Task: estimate the r2SCAN meta-GGA result for C49 HfSi$_2$ (Cmcm, No. 63).
Answer: bulk modulus 136 GPa

Q: What does r2SCAN+rVV10 give for Ga$_2$O$_3$ (P-3m1, No. 164)?
A: The shear modulus is 30 GPa and the Young's modulus is 82 GPa.
Experiment gives Ga2O3 (β, C2/m) a shear modulus of 88 GPa (298 K, Voigt average of measured single-crystal stiffnesses) and a Young's modulus of 228 GPa (single crystal).

Q: What does r2SCAN meta-GGA give for Pt$_2$Zn (P2/m, No. 10)?
A: The net moment is 0.0 μB per atom.

Task: estimate the r2SCAN meta-GGA result for the PbHfO$_4$ (010) surface (P2/c, No. 13).
Answer: ionization potential 7.2 eV

Task: estimate the r2SCAN meta-GGA result for Fe$_5$Si (P-3m1, No. 164).
Answer: volume 11 Å³ per atom

Task: estimate the r2SCAN meta-GGA result for Sr$_2$ThO$_4$ (Pbam, No. 55).
Answer: energy of formation -3.5 eV per atom

Task: estimate the r2SCAN+rVV10 result for the Cs$_2$NbI$_4$F$_2$ (213) surface (I4/mmm, No. 139).
Answer: surface energy 0.1 J/m²

Q: What does HSE06 hybrid DFT give for Bi$_3$GaO$_6$ (Cmc2$_1$, No. 36)?
A: The theoretical least direct gap is 3.87 eV.

Task: estimate the r2SCAN meta-GGA result for Ag$_{16}$FeAl$_7$B$_8$O$_{32}$ (I-4, No. 82).
Answer: energy of formation -1.8 eV per atom

Task: estimate the r2SCAN+rVV10 result for the Li$_2$MgSnSe$_4$ (10-1) surface (P2$_1$, No. 4).
Answer: surface energy 0.4 J/m²

Task: estimate the HSE06 hybrid DFT result for MgAs4 (P41212).
Answer: theoretical band gap 1.4 eV

Q: What does the Bethe-Salpeter equation (on r2SCAN's bands) give for InAsO$_4$ (Pnma, No. 62)?
A: The binding energy of the lowest singlet exciton by the Bethe-Salpeter equation is 0.458 eV, the height of the first bright exciton above the lowest singlet is 62 meV, the separation of the lowest singlet from the first that isn't dark is 0.000 meV, the total oscillator strength of the first bright exciton is 0.20 per nm³ and the best-polarised oscillator strength of the first bright exciton is 0.6 per nm³.